Q: What does PBE+U give for Mn2CaB2O7 in R32?
A: The largest on-site spin moment is 4.060 μB.